According to r2SCAN + T-matrix and Boltzmann transport, interstitial phosphorus (P_i) in c-boron nitride (q = +1, defect density 1×10²⁰ cm⁻³, RTA at 300 K, without phonon-carrier scattering) (remark: this method missed its lab check on dopants that give free carriers; the defect's scattering is probably a little low) has a frequency at which the cumulative κL reaches 50% of its total of 8.2 THz and a phonon mean free path at 50% cumulative thermal conductivity of 110 nm.
According to CCSD(T) with measured sublimation enthalpies and rev-vdW-DF2's formation energy of the solid, the reaction TaCl5(g) + 9 SiH3Cl(g) → TaSi2(s) + 7 SiH2Cl2(g) + 13/2 H2(g) has a ΔHr at 298 K of -2.81 eV.
According to HSE06 on r2SCAN geometries, a Ga atom (bonded to 5 O; 3.36 Å from the defect) at an O vacancy holding one H (charge +1; as H on metal; the missing O was bonded to 3 In; nearest metals In at 2.1 Å, In at 2.1 Å, In at 2.2 Å, Zn at 2.9 Å and Ga at 3.4 Å) in amorphous InGaZnO4 cooled from the melt at 3 K/ps (remark: such values missed their lab check; a learned potential made the glass) has a ⁷¹Ga quadrupole coupling constant (C_Q) of -22.1 MHz.
At the ωB97X-D3(BJ) level, gaseous PCl2(NEtMe) (name: dichloro(ethylmethylamino)phosphine) shows a P partial atomic charge (Hirshfeld) of 0.22 e, a least positive Hirshfeld partial charge among the chlorine atoms of -0.14 e, a most positive stockholder (Hirshfeld) charge of any Cl atom of -0.11 e and a net charge on the NEtMe moiety from Hirshfeld population analysis of 0.03 e.
According to r2SCAN-D4//ωB97X-D3(BJ), the gas-phase insertion SiCl(CH3)3 + SiH2 → CH3Si(CH3)2SiH2Cl (remark: the same calculation in ωB97M-V missed its lab check on activation energies) has an enthalpy of activation at 298 K (singlet pathway, from separated reactants) of -31.6 kJ mol⁻¹.
According to transition-state theory on ωB97M-V//r2SCAN+rVV10, the reaction MoO2Cl2 → MoO2Cl* + Cl* at a full inhibitor layer of acetylacetone (enol) (bound by Hacac + OH* → C5H7O2* + H2O; 3.3 per nm²), less one molecule per cell, on a-HfO2 slab with 6.7 surface OH per nm² (1.19 nm² supercell, gas pressure 10 Pa) (remark: not checked against measurements; from a constrained structure, not a true saddle; one patch of a glass that a learned potential made; the product can fall back, so it assumes a further step that takes 1 s; the top may be a constrained point on the way into the layer; with estimated vibrations) has a log10 of the net turnover frequency in s⁻¹ at 250 °C, neglecting competing reactions of -2.2, a log10 of the net turnover frequency in s⁻¹ at 400 °C, neglecting competing reactions of -3.6 and a log10 of the net turnover frequency in s⁻¹ at 550 °C, neglecting competing reactions of -5.4.
According to r2SCAN+rVV10//rev-vdW-DF2, α-tungsten monoboride (I4_1/amd) (remark: not checked against measurements) has a Gibbs formation energy at 200 °C, harmonic phonons of -0.407 eV/atom, a Gibbs formation energy at 300 °C, harmonic phonons of -0.409 eV/atom and a Gibbs formation energy at 400 °C, harmonic phonons of -0.411 eV/atom.
At the ωB97M-V/SMD//B3LYP-D4 with 12 explicit outer waters level, the aqueous equilibrium [Sn(OH)4(H2O)2] + NO3⁻ + H⁺ ⇌ [Sn(NO3)(OH)3(H2O)2] + H2O (ligand, in any protonation state: nitrate) (remark: not checked against measurements, and ωB97M-V/SMD's mean absolute error on binding constants is 1.8 log units) shows a base-10 logarithm of the equilibrium constant at 25 °C of 1.5 and a standard Gibbs free energy of reaction at 25 °C of -8.4 kJ mol⁻¹.
At the harmonic transition-state theory on r2SCAN+rVV10//rev-vdW-DF2 level, the reaction TiI4* + AlI3* → AlI4* + TiI3* on Al-terminated Al3Ti(110) (remark: the same calculation in rev-vdW-DF2 missed its lab check on barriers; a pose with a barely broken bond is lower; the program warned about an electronic state; close to its periodic image, so may depend on the cell's size; only an estimate, as no saddle converged; further bonds break past the saddle) shows a 300 °C reverse rate constant per site at unit coverages, log10(k/s⁻¹) of 7.6.
At the PBE0-D3(BJ) on r2SCAN+rVV10 geometries level, the reaction Al-O + H2O → Al-OH + H-O of one molecule with one Al-O bond in Al2O3 (amorphous) (at a typical 1.78 Å bond making Al–O–Al angles of 129° and 136°, target Al bonded to 5 O, leaving O to 3 Al) (remark: a learned potential made the glass; the attacked bond doesn't fully break; a higher saddle may lie on the way) shows a computed gamma-point energy gap of the simulation cell at the TS geometry of 6.10 eV.
At the DD-RSH-CAM level, interstitial molybdenum (Mo_i) in hexagonal lanthanum(III) oxide (remark: a lower state may be missing; less sure for a partly filled d or f shell; r2SCAN misplaces the host's 4f levels; the host's gap may be too wide; this method missed its lab check) shows a transition level (3+/4+) above Ev of 2.78 eV, a transition level (3+/4+) below Ec of 3.50 eV, a transition level (+/3+) above Ev of 3.86 eV, a transition level (+/3+) below Ec of 2.42 eV, a donor level (0/+) above Ev of 4.93 eV and a donor level (0/+) below Ec of 1.36 eV.
At the RPBE//r2SCAN+rVV10 level, the reaction Cu* + SiF4(g) → [1 Si in Cu's place, with 3 F adsorbed]* + CuF(g) at a top Cu atom (originally bonded to 1 O) on clean Cu2O(111) surface (cell area 1.24 nm²) (remark: not checked against measurements; a state may be metastable; another spin state is close in energy; its electronic state is in doubt; the new atom lies far from the old one's site) shows a ΔE of the conversion reaction of 2.02 eV.
According to DD-PBE0 on HSE06 geometries, interstitial nitrogen (N_i) in monoclinic gallia (charge +2, spin 1/2, about C1 symmetry, nucleus: O with 1 N at 1.30 Å and 2 Ga at 1.99 to 2.17 Å, 1.3 Å from the atom with the most spin) has a ¹⁷O isotropic hyperfine coupling constant of -14.1 MHz, an A_dip(¹⁷O) (A∥ = A_iso + 2A_dip) of -27.8 MHz, an eQV_zz/h at the ¹⁷O nucleus of -12.0 MHz and a spin density integrated over the atom's Voronoi cell of 0.143 electrons.
According to r2SCAN+rVV10, one Pd atom on free-standing monolayer 1H-MoS2 with one S vacancy in the upper face, at 2% biaxial tension (remark: this method missed its lab check) has an E_bind at the most favourable binding site, free-atom reference, positive when bound of 4.71 eV, a saddle-point energy for permeation relative to the free atom of 0.25 eV, a most favourable site energy per Pd atom relative to bulk Pd of -0.27 eV, a relative energy of the pass-through transition state (zero: Pd atom in its bulk) of 4.68 eV, an energy of the most strongly bound site measured from the adatom state on the pristine sheet of -1.94 eV and a relative energy of the pass-through transition state (zero: adatom on pristine sheet) of 3.02 eV.
According to HSE06 hybrid DFT, a complex of a substitutional boron impurity at the silicon site and a substitutional boron impurity at the silicon site (B_Si–B_Si) in β-trisilicon tetranitride (ground-state configuration in each charge state) (remark: the supercell may bias an open shell's anisotropy; not checked against measurements) has a lowest eigenvalue of the elastic dipole tensor in charge state -1, with the Fermi level at the VBM (positive for lattice expansion) of -25.5 eV, an elastic dipole tensor, middle principal component, q = -1, EF at VBM, positive if the defect expands the lattice of -20.4 eV and an elastic dipole tensor, max. principal value (q = -1, EF at VBM, > 0 for expansion) of -18.9 eV.
According to ωB97X-D3(BJ), gaseous RhH(CO)4⁺ (doublet, cation of: tetracarbonylhydridorhodium) has a Rh partial atomic charge (Hirshfeld) of 0.38 e, a H partial atomic charge (Hirshfeld) of -0.01 e, a Hirshfeld charge q(CO) of each carbonyl ligand of 0.16 e, an integrated spin density on the Rh atom (Hirshfeld partitioning) of 0.76, an integrated spin density on the H atom (Hirshfeld partitioning) of 0.00 and a lowest CO ligand spin population (Hirshfeld) of 0.02.